Computed values

amorphous SiO2 with 4.1 F per nm², ligand transfer F* + GeCl4 → Cl* + GeFCl3, which hands Cl to a top Si atom (originally bonded to 3 O and 1 F), 1.45 nm² cell by transition-state theory on ωB97M-V//r2SCAN+rVV10 with a CCSD(T) cluster correction (remark: r2SCAN+rVV10 missed its lab check on barriers; one patch of a glass that a learned potential made; the surface is metastable, as it has a lower form) => log10(rate/s⁻¹) per free site, from the gas at 1 Torr and 150 °C -21.2, log10(rate/s⁻¹) per free site, from the gas at 1 Torr and 250 °C -17.0, log10(rate/s⁻¹) per free site, from the gas at 1 Torr and 350 °C -14.1, log10 of the surface reaction rate constant in s⁻¹ at 150 °C, from the adsorbed state -16.0, log10 of the surface reaction rate constant in s⁻¹ at 250 °C, from the adsorbed state -10.6, log10 of the surface reaction rate constant in s⁻¹ at 350 °C, from the adsorbed state -7.0
Cu(111) surface, no adsorbates or surface termination groups, reaction H2O → OH* + H* (dissociative adsorption), cell cross-section 0.88 nm² parallel to the surface by transition-state theory on rev-vdW-DF2//r2SCAN+rVV10 (remark: r2SCAN+rVV10 missed its lab check on barriers) => log10(rate/s⁻¹) per free site from the gas at 1 Torr, 100 °C -7.8, log10(rate/s⁻¹) per free site from the gas at 1 Torr, 200 °C -5.5, log10(rate/s⁻¹) per free site from the gas at 1 Torr, 300 °C -3.9, log10(rate/s⁻¹) per free site from the gas at 1 Torr, 400 °C -2.8, log10 of the surface reaction rate constant in s⁻¹, starting from the adsorbed state, at 100 °C -1.5, log10 of the surface reaction rate constant in s⁻¹, starting from the adsorbed state, at 200 °C 1.4
Ge(111) with one F bonded to every outermost Ge atom, etch step (*Ge)3GeF + NH3(g) → (*Ge)3Ge(NH2) + HF(g) (NH3 replacing F), simulation cell with a 1.25 nm² cross-section parallel to the surface by transition-state theory on rev-vdW-DF2//r2SCAN+rVV10 (remark: r2SCAN+rVV10 missed its lab check on barriers; the products lie above the transition state; the saddle may be that of another motion) => log10(rate/s⁻¹) per free site, from the gas at 1 Torr and 250 °C 3.7, log10(rate/s⁻¹) per free site, from the gas at 1 Torr and 600 °C 2.9, log10 of the rate coefficient in s⁻¹ for crossing the activation barrier from an intermediate, 25 °C 3.7, log10 of the rate coefficient in s⁻¹ for crossing the activation barrier from an intermediate, 250 °C 7.6, log10 of the rate coefficient in s⁻¹ for crossing the activation barrier from an intermediate, 600 °C 9.7
β-Si₃N₄(0001) with NH₂ at 6.0 × 10¹⁴ cm⁻² and NH at 6.0 × 10¹⁴ cm⁻², reaction N-SiF3* + NH3 → N-SiF2(NH2)* + HF (co-reactant's ligand exchange; following N-H* + SiF4 → N-SiF3* + HF; the grafted Si is bonded to one NH of the surface), calculated in a cell of 1.50 square nanometers by transition-state theory on HSE06-D3(BJ)//r2SCAN+rVV10 (remark: r2SCAN+rVV10 missed its lab check on barriers; the products lie above the transition state) => log10(r/s⁻¹) per free site from the gas at 1 Torr and 100 °C -3.3, log10(r/s⁻¹) per free site from the gas at 1 Torr and 200 °C -2.4, log10(r/s⁻¹) per free site from the gas at 1 Torr and 300 °C -1.7, log10(r/s⁻¹) per free site from the gas at 1 Torr and 400 °C -1.3, base-10 logarithm of the forward reaction rate constant (s⁻¹) from the adsorbed complex at 100 °C 3.1, base-10 logarithm of the forward reaction rate constant (s⁻¹) from the adsorbed complex at 200 °C 5.1